Cr₄S₃OBr₄, sheet
functional: PBE+U
remark: doubtful
electron affinity χ: 5.29 eV

Bi₂SeTe₂, sheet
functional: DFT-r2SCAN
electron affinity χ: 4.42 eV

TiSnS₄, sheet, on the lattice of ZrSnS4
functional: rVV10
electron affinity χ: 6.48 eV

SnO, sheet
functional: DFT-PBEsol
electron affinity χ: 2.47 eV